First-principles data

Task: estimate the r2SCAN result for CsCoO<sub>2</sub> (Cmce).
Answer: ρ 4.91 g/cm³, energy above the lowest-energy combination of other phases -30 meV atom⁻¹ and cohesive energy per atom 4.22 eV per atom

Q: What does PBE give for orthorhombic-II HfO<sub>2</sub>?
A: The calculated minimum direct band gap is 3.45 eV.
Experiment gives HfO2 (phase not stated) a smallest direct gap of 5.9 eV.

Q: What does PBE give for FeRh<sub>4</sub>Al<sub>3</sub> (Im-3m)?
A: The cell volume per atom is 14 A^3/atom.

Q: What does r2SCAN give for CuNi<sub>2</sub>(HPO<sub>4</sub>)<sub>2</sub>(OH)<sub>2</sub> (P2<sub>1</sub>/c)?
A: The degree of spin polarisation of a current flowing in the best direction is 0.0 %, the maximum altermagnetic spin splitting is 0.00 eV, the mean altermagnetic band splitting is 0.000 eV and the energy by which the lowest altermagnetic ordering is favored over its best non-AM competitor is -0.2 meV per magnetic atom.

Q: What does r2SCAN+rVV10 give for KBiAs (C2/m)?
A: The shear modulus of elasticity is 7 GPa and the modulus of elasticity is 20 GPa.

Task: estimate the r2SCAN result for RbAuO (I4/mmm).
Answer: ρ 6.86 g/cm³, energy above the lowest-energy combination of other phases -83 meV atom⁻¹ and cohesive energy per atom 3.27 eV per atom

Task: estimate the r2SCAN+rVV10 result for InAlSe<sub>3</sub> (R3m).
Answer: formation energy per atom -0.8 eV per atom

Task: estimate the r2SCAN+rVV10 result for LaVO<sub>3</sub>(TeO<sub>3</sub>) (P2<sub>1</sub>) (no spin).
Answer: cell volume per atom 15 A^3/atom